Computed values

Formula  Symmetry  Case  Theory  Result
PdCuZnAl  -  thin film exposing the (110) face, about 11 Å thick  r²SCAN  electronic density of states near the Fermi level (within about 0.2 eV) 0.306 states/eV per atom
Cd2HgO3 (10-10) surface  R-3m  5.9 Å film  r²SCAN  EA 4.86 eV